Simulation summary

Fe3Pd8 in C2/m / PBEsol+DMFT / largest screened d-shell local moment in the paramagnetic phase 2.988 μB / maximum short-time (τ = 0) d-shell moment 3.089 μB
Ba3Ni2O6 in I4/mmm, -1.6% biaxial strain in the (100) plane / PBEsol+DMFT / largest screened d-shell local moment in the paramagnetic phase 0.907 μB / maximum short-time (τ = 0) d-shell moment 1.470 μB / quasi-particle mass in units of the bare band mass 2.740
Tl2MnSnTe4 in I-42m, +2% biaxial strain in the (001) plane, other dimensions held / PBEsol+DMFT / largest screened d-shell local moment in the paramagnetic phase 4.805 μB / maximum short-time (τ = 0) d-shell moment 4.826 μB
Sc4Fe in I4/m / PBEsol+DMFT / largest screened d-shell local moment in the paramagnetic phase 0.159 μB / maximum short-time (τ = 0) d-shell moment 1.677 μB / quasi-particle mass in units of the bare band mass 1.060
Fe5CoPd2Ni2 in P4/mmm, -1% biaxial strain in the (001) plane / PBEsol+DMFT / largest screened d-shell local moment in the paramagnetic phase 2.576 μB / maximum short-time (τ = 0) d-shell moment 2.783 μB
Co4Pt4Ni in I4/mmm / PBEsol+DMFT / largest screened d-shell local moment in the paramagnetic phase 1.127 μB / maximum short-time (τ = 0) d-shell moment 1.742 μB / quasi-particle mass in units of the bare band mass 2.447
Pd4Co5 in I4/mmm / PBEsol+DMFT / largest screened d-shell local moment in the paramagnetic phase 1.616 μB / maximum short-time (τ = 0) d-shell moment 1.888 μB / quasi-particle mass in units of the bare band mass 4.854
RuAgP in F-43m / PBEsol+DMFT / largest screened d-shell local moment in the paramagnetic phase 0.084 μB / maximum short-time (τ = 0) d-shell moment 1.494 μB / quasi-particle mass in units of the bare band mass 1.136
MoRu in Pm-3m / PBEsol+DMFT / largest screened d-shell local moment in the paramagnetic phase 0.363 μB / maximum short-time (τ = 0) d-shell moment 1.824 μB / quasi-particle mass in units of the bare band mass 1.351
Ir7Ni in Fm-3m, +1.5% uniaxial strain along [110] / PBEsol+DMFT / largest screened d-shell local moment in the paramagnetic phase 0.323 μB / maximum short-time (τ = 0) d-shell moment 1.038 μB / quasi-particle mass in units of the bare band mass 1.194
CoSc2O in R-3m, -3% uniaxial strain along [0001], other dimensions held / PBEsol+DMFT / largest screened d-shell local moment in the paramagnetic phase 0.223 μB / maximum short-time (τ = 0) d-shell moment 1.413 μB / quasi-particle mass in units of the bare band mass 1.253
Ag3CuCl8 in R-3m / PBEsol+DMFT / largest screened d-shell local moment in the paramagnetic phase 0.003 μB / maximum short-time (τ = 0) d-shell moment 0.221 μB / quasi-particle mass in units of the bare band mass 1.000